{"compound": "KMnF6", "space_group": "P-1, #2", "method": "HSE06 hybrid DFT", "calculated electronic band gap [eV]": 1.88}
{"compound": "Cs5Sb2Br2", "space_group": "Cmce, #64", "system": "Sb-121 Mossbauer data", "method": "r2SCAN+rVV10", "Sb isomer shift relative to InSb [mm/s]": -0.08, "electric quadrupole interaction parameter eQV_zz for antimony [mm/s]": 16.02, "zz component of the Sb electric-field-gradient tensor in its principal axis system [×10²¹ V/m²]": -36.5, "antimony electric field gradient (EFG) asymmetry parameter": 0.49}